First-principles data

Crystal & Space group & System & Theory & Remark & Result \\
\hline
Sc4CdZnO8 & F-43m & neutral Zn-on-Sc antisite, 28-atom cell & DFT-r2SCAN & - & calculated widest gap near the Fermi level 3.212 eV; calculated gap between filled and empty levels 0.000 eV \\
CrTa$_2$S$_6$ & P$\bar{3}$1m & - & r2SCAN+D3(BJ) & - & magnetic moment 0.22 μB/atom \\
ZrSc$_2$N$_3$ & P$\bar{3}$m1 & (10$\bar{1}$0) surface plane, d$_{slab}$ = 13.8 Å & DFT-r2SCAN & - & mean distance to the nearest neighbour 2.160 Å; distance between the film's outermost nuclei 12.51 Å; shortest distance between two atoms 2.006 Å \\
Ba2CaSeO6 & Fm-3m & (110) surface, 5.8 Å film & HISS+SOC & doubtful: it includes the strain energy of another functional's geometry & surface energy 1.29 J/m2 \\
GaPdMg & - & slab model of the (10$\bar{1}$0) surface, approximately 8 Å thick, indexed in the ordered unit cell, with In on the outermost Ga sites & MS0 & - & calculated band gap 0.00 eV \\
PrKTe$_2$ & R$\bar{3}$m & - & HSE06+SOC & - & magnetic moment 0.48 μB/atom \\
Mo$_2$VTiO$_{10}$ & P4 & - & PBEsol+SOC & - & largest spin moment on one atom 0.825 μB; largest orbital moment on one atom, in size 0.036 μB \\
AlCs$_2$H$_3$F$_2$ & Amm2 & - & DFT-r2SCAN & doubtful & hole mass (harmonic mean over directions) 3.706 m_e \\
W$_3$Zr$_3$N$_4$ & C2 & - & DFT-PBEsol & - & bulk modulus 281 GPa \\
MnRhCoZn & F-43m & (110) surface, 8.2 Å film & DFT-PBEsol & doubtful & density of states within about 0.2 eV of the Fermi level 1.169 states/eV per atom; spin polarisation near the Fermi level 39.67 %; largest spin moment on one atom 3.468 μB \\
RuCo4Si5 & P4/mmm & (110) surface, 8.0 Å film & DFT-r2SCAN & - & density of states within about 0.2 eV of the Fermi level 0.590 states/eV per atom \\
IrBa$_2$O$_4$ & I4/mmm & lutetium-for-barium substitution (Lu$_{Ba}$), on 1 of 10 sublattice sites & DFT-HSE06 & - & substitution energy -1.74 eV \\